When La-doped antipolar o-Hf₀.₅Zr₀.₅O₂ (Pbca), La on 6.25% of cation sites, 1.56% compensating and 3.12% uncompensated V_O as fractions of O sites (0 GPa, Hf₁₅Zr₁₅La₂O₆₁ quasirandom supercell, single configuration) is calculated with r²SCAN (remark: not checked against measurements), the shortest axis of the pseudocubic unit cell is 5.043 angstrom, the intermediate pseudocubic lattice parameter is 5.111 angstrom and the max(apc, bpc, cpc) is 5.275 angstrom.

When a random distribution of Al on the Ni sublattice of Ni₃Al [Pm-3m] (12.0 per 100 lattice sites, i.e. 16% of the Ni sublattice, ferromagnetic initialization) is calculated with PBEsol (remark: any ferromagnetism of this host is weak, and may not be real), the electronic density of states at the Fermi energy, N(EF) is 0.42 states/(eV atom).

When a Zn atom (bonded to 4 O; 3.57 Å from the defect) at an O vacancy (charge 0; the missing O was bonded to 3 In; nearest metals In at 1.6 Å, In at 2.0 Å, In at 2.1 Å, Zn at 3.6 Å and Zn at 3.6 Å) in amorphous indium-zinc oxide (2:1 In:Zn) is calculated with r²SCAN (remark: such values missed their lab check; a learned potential made the glass; the sign means little, as η is near 1), the ⁶⁷Zn C_Q is 20.1 MHz and the asymmetry parameter η of the electric field gradient tensor is 0.98.

We ran r2SCAN+rVV10//rev-vdW-DF2 on the sublimation Ga2(CH2SiMe3)4(dmae)2(s) → Ga2(CH2SiMe3)4(dmae)2(g) (CH2SiMe3 has SMILES C[Si](C)(C)[CH2-]) (molecular crystal, space group C2/c, 2 formula units per primitive cell, hypothetical packing copied from the In analogue) (remark: the same calculation in rev-vdW-DF2 missed its lab check on differences between like compounds) and found that its magnitude of the static lattice energy (vibrations neglected) is 172.8 kJ/mol and its molar enthalpy of sublimation at T = 298 K, taken as the electronic sublimation energy minus 2RT is 167.8 kJ/mol.

When a lone manganese adatom on a hexagonal BN monolayer is calculated with transition-state theory on rev-vdW-DF2 (remark: the same calculation in r2SCAN+rVV10 missed its lab check on barriers; a closer site of lower spin may have been missed; the prefactor is assumed, and may be tenfold off; only a scale, as the barrier is under 3 kT), the Γ_hop per path in the easiest direction at 25 °C is 6e+12 s⁻¹, the Γ_hop per path in the easiest direction at 100 °C is 7.5e+12 s⁻¹, the Γ_hop per path in the easiest direction at 250 °C is 1.1e+13 s⁻¹ and the Γ_hop per path in the easiest direction at 400 °C is 1.4e+13 s⁻¹.

We ran r²SCAN on a •N≡Si2Ga dangling bond with an added H, near the interface of Si₃N₄ on polar-face GaN (1.4 Å inside the a-Si₃N₄ layer, measured from interface 1 with the Ga-face (0001) of GaN) (remark: one site in one model; a lower structure may be missing; not checked against measurements) and found that its binding energy relative to an isolated H atom with the Fermi level at midgap of GaN (positive = bound) is 3.66 eV and its H binding energy Eb (free-atom reference, positive if bound, EF at the GaN CBM) is 2.48 eV.

We ran r2SCAN+rVV10 on the initially bare TiO₂-terminated tetragonal SrTiO₃(001) surface with 2 F in place of each of 9.9 O per nm² (1.21 nm² supercell) (remark: a rebuilt layer, which a real surface needn't reach; from a provisional projection; the slab may be too thin) and found that its ICOHP_avg,before of retained Sr–O back bonds for surface Sr that ends up bonded to 4 added F is -0.51 eV and its post-modification mean ICOHP of surviving back bonds to O at surface Sr bonded to 4 added F is -0.44 eV.

We ran G0W0@ωB97X-D3(BJ)//ωB97X-D3(BJ) on gaseous ZnMeEt (name: ethyl(methyl)zinc) (remark: not checked against measurements) and found that its binding energy of occupied level 2, counted from the highest, with levels of like energy grouped is 11.1 eV, its binding energy of occupied level 3, counted from the highest, with levels of like energy grouped is 12.3 eV, its binding energy of occupied level 4, counted from the highest, with levels of like energy grouped is 12.6 eV, its binding energy of occupied level 5, counted from the highest, with levels of like energy grouped is 13.5 eV, its binding energy of occupied level 6, counted from the highest, with levels of like energy grouped is 14.3 eV and its binding energy of occupied level 7, counted from the highest, with levels of like energy grouped is 14.9 eV.

When the band of the scissor of NH2 bonded to Si (2 modes per cell) at the reacting site after the step N-H* + SiPh(OMe)3 → N-SiPh(OMe)2* + MeOH on (0001) face of beta-Si₃N₄ carrying 6.0 NH₂ sites and 6.0 NH sites per nm² (1.5 nm² surface cell) is calculated with rev-vdW-DF2 (remark: not checked against measurements; the product may have lower forms), the IR intensity per cell from the dynamic dipole normal to the surface is 25 km/mol.

We ran PBEsol ΔSCF on HSE06+D3(BJ) geometries on an O atom (bonded to 1 O at 1.46 Å and 3 Hf at 2.09 to 2.29 Å; 1.5 Å from the defect's centre; 2.4 Å into the amorphous HfO2 from the interface) at an O dangling bond (backed by three Hf) (charge +1; 1.5 Å into the amorphous HfO2 from the interface) in a stack of amorphous HfO2 on monolayer MoS2 (remark: atoms' shifts narrowly missed their lab check; one small model of the interface; the defect has rebonded away from its first site) and found that its O 1s core-level shift with respect to the mean binding energy in the interior of a-HfO₂ without the defect is 2.64 eV, its initial-state contribution to the O 1s core-level shift relative to the mean line position inside defect-free amorphous HfO₂ is 2.80 eV and its final-state shift ΔEFS(O 1s) vs. the mean line inside a-HfO₂ without the defect is -0.16 eV.

We ran r²SCAN on an O atom (bonded to 1 Ga and 2 Zn; to 1 In, 1 Ga and 2 Zn without the defect; 2.80 Å from the defect) at an O vacancy (charge 0; the missing O was bonded to 1 In and 2 Zn; nearest metals Zn at 1.9 Å, Zn at 2.0 Å, Ga at 2.7 Å, In at 2.7 Å and Zn at 3.5 Å) in amorphous indium gallium zinc oxide with an atomic ratio of In:Ga:Zn = 1:1:2 (remark: not checked against measurements; a learned potential made the glass; with the core hole its sign may differ) and found that its initial-state O 1s core-level binding energy shift relative to the O average in the defect-free film is -0.09 eV and its initial-state chemical shift of the O 1s XPS binding energy from the same atom's defect-free value is -0.33 eV.

When a Ga atom (with a share of the trapped electrons; neighbours O at 1.85, 1.93 and 1.96 Å; nearest metal Ga at 2.58 Å; 1.58 Å from the defect) at an O vacancy holding one H (charge -1; as H on metal; the missing O was bonded to 2 Ga and 1 Zn; nearest metals Ga at 1.4 Å, Ga at 1.6 Å, Zn at 1.7 Å, Zn at 3.2 Å and Zn at 3.3 Å) in amorphous gallium-zinc oxide (1:5 Ga:Zn) is calculated with r2SCAN ΔSCF (remark: not checked against measurements; a learned potential made the glass; it may ionize in a larger cell; metals trap two of the electrons, and in HSE06 such forms are almost never as stable as charge +1; without the cell's charged background, about 0.2 eV higher per unit of positive charge), the ΔBE(Ga 2p) relative to the Ga mean in the defect-free film is -0.64 eV.